Fm-3m ZrO2(110) on F-43m NbFeSb(110) | r2SCAN+rVV10 | ideal work of separation 1.81 J m⁻² | shortest film–substrate distance 1.97 angstrom | interfacial dipole -1.27 eV
rhombohedral PdCoO2(0001)/α-CaF2(111) interface | r2SCAN+rVV10 (remark: this method failed a lab check: work of separation) | ideal work of separation 0.914 J m⁻²
chalcopyrite AgGaTe2(110)/orthorhombic Zn2SnO4(010) [spinel (110)] interface | r2SCAN+rVV10 | ideal work of separation 1.21 J m⁻² | shortest film–substrate distance 1.86 angstrom | interfacial dipole 0.245 eV
tetragonal Ba4Sb2O(001)/orthorhombic Bi2GeO5(100) interface | r2SCAN+rVV10 | ideal work of separation 1.29 J m⁻² | shortest film–substrate distance 2.51 angstrom | interfacial dipole -2.28 eV
anticotunnite Cs2S(101)/rhombohedral Sb2TeSe2(0001) interface | r2SCAN+rVV10 | ideal work of separation 0.210 J m⁻² | shortest film–substrate distance 3.61 angstrom
hexagonal CuAlO2(11-20)/hexagonal AlN(11-20) interface | r2SCAN+rVV10 | ideal work of separation 2.10 J m⁻² | shortest film–substrate distance 1.88 angstrom | interfacial dipole -0.0402 eV
bct In(101)/D0a Cu3Al(100) interface, fit 4 | r2SCAN+rVV10 | ideal work of separation 1.73 J m⁻² | shortest film–substrate distance 2.50 angstrom | contact potential difference -0.926 eV
α-Ti3AlC2(0001)/trigonal PtSe2(0001) interface | r2SCAN+rVV10 | ideal work of separation 2.97 J m⁻² | shortest film–substrate distance 2.43 angstrom | contact potential difference -0.182 eV
orthorhombic LaInO3(001)/antiferroelectric PbZrO3(100) interface | r2SCAN+rVV10 | ideal work of separation 1.00 J m⁻² | shortest film–substrate distance 2.12 angstrom | interfacial dipole -0.529 eV
C2/m In2Si2O7(010) on Fm-3m GeTe(111) | r2SCAN+rVV10 | ideal work of separation 1.04 J m⁻² | shortest film–substrate distance 1.91 angstrom | interfacial dipole -0.418 eV
orthorhombic Sb2S3(100)/cubic InSb(110) interface | r2SCAN+rVV10 | ideal work of separation 0.207 J m⁻² | shortest film–substrate distance 2.52 angstrom | interfacial dipole 0.223 eV
PbFCl-type NdSF(001)/tetragonal CuGaSe2(101) interface | r2SCAN+rVV10 | ideal work of separation 0.295 J m⁻² | shortest film–substrate distance 2.23 angstrom | interfacial dipole -0.132 eV
orthorhombic IrSi(011)/cubic Nb3Sn(100) interface | r2SCAN+rVV10 | ideal work of separation 3.90 J m⁻² | shortest film–substrate distance 2.54 angstrom | contact potential difference 1.13 eV
hexagonal SrAs(10-10)/tetragonal CuGaTe2(110) interface | r2SCAN+rVV10 | ideal work of separation 1.08 J m⁻² | shortest film–substrate distance 2.43 angstrom | interfacial dipole -1.86 eV
tetragonal ZrH2(101)/hexagonal perovskite Ba5Ta4O15(0001) interface | r2SCAN+rVV10 (remark: this method failed a lab check: work of separation) | ideal work of separation 0.453 J m⁻²
tetragonal Ta5Ge3(110)/hexagonal Cd(0001) interface | r2SCAN+rVV10 | ideal work of separation 2.29 J m⁻² | shortest film–substrate distance 2.85 angstrom | contact potential difference 0.324 eV
A15 Nb3Te(110)/face-centered cubic Au(111) interface, fit 2 | r2SCAN+rVV10 | ideal work of separation 4.07 J m⁻² | shortest film–substrate distance 2.69 angstrom | contact potential difference -1.67 eV
body-centered cubic Nb(110)/rhombohedral B6As(01-12) interface | r2SCAN+rVV10 (remark: this method failed a lab check: work of separation) | ideal work of separation 3.98 J m⁻²
R3m GeTe(11-20) on I-42d CaGeN2(100) | r2SCAN+rVV10 | ideal work of separation 1.30 J m⁻² | shortest film–substrate distance 1.85 angstrom | interfacial dipole -0.0258 eV
orthorhombic V3B4(110)/hexagonal Cr2AlC(10-10) interface | r2SCAN+rVV10 | ideal work of separation 3.00 J m⁻² | shortest film–substrate distance 2.05 angstrom | contact potential difference 0.328 eV
P63mc CdS(10-10) on Cmc21 Ag2GeS3(100), fit 2 | r2SCAN+rVV10 | ideal work of separation 0.373 J m⁻² | shortest film–substrate distance 2.51 angstrom | interfacial dipole 0.114 eV
Pt(111)/BeO(10−10) (wurtzite type) | r2SCAN+rVV10 (remark: this method failed a lab check: a work of adhesion's change between two substrates) | ideal work of separation 0.870 J m⁻² | adhesion energy Wad (capped at twice the metal's surface energy) 0.868 J m⁻² | contact angle 126 degrees
hexagonal MoSe2(0001)/cubic RbAu(110) interface | r2SCAN+rVV10 | ideal work of separation 0.410 J m⁻² | shortest film–substrate distance 3.33 angstrom | interfacial dipole 0.888 eV
P-3m1 MgBe2N2(0001) on I-42d CuGaSe2(103) | r2SCAN+rVV10 | ideal work of separation 0.497 J m⁻² | shortest film–substrate distance 1.99 angstrom | interfacial dipole -0.662 eV